Calculated properties

Task: estimate the PET-MAD-S 1.6 (machine-learned potential) result for Ga₅N₂PAs₂ (R3m, rhombohedral).
Answer: formation enthalpy -0.24 eV atom⁻¹

Task: estimate the r²SCAN+rVV10 result for SiBi4Se7 (P-3m1).
Answer: formation enthalpy -0.33 eV atom⁻¹

Task: estimate the GGA-PBEsol result for Hf₂Ni₁₂Si₇ (P3̄, trigonal).
Answer: formation enthalpy -0.70 eV atom⁻¹

Task: estimate the HSE result for Pt₂PdTeSe₅ (Cm, monoclinic) (remark: doubtful: it relaxed to a cell whose proportions differ from the given one's by over 8%).
Answer: formation enthalpy -0.42 eV atom⁻¹

Q: What does DFT-LDA give for Pt7Ge2Si2 (P3m1) (remark: doubtful: it includes the strain energy of another functional's geometry)?
A: The formation enthalpy is -0.34 eV atom⁻¹.

Task: estimate the SevenNet-l3i5 (machine-learned potential) result for In₅B₂N₅P₂ (R3m, rhombohedral) (remark: doubtful: it includes the strain energy of another functional's geometry).
Answer: formation enthalpy 0.41 eV atom⁻¹

Q: What does mBEEF give for CeIrAl₄Ge₂ (P4/mmm, tetragonal) (remark: doubtful)?
A: The formation enthalpy is -0.67 eV atom⁻¹.

Task: estimate the r²SCAN+D3(BJ) result for C18H16S2 (P21/c).
Answer: formation enthalpy -0.08 eV atom⁻¹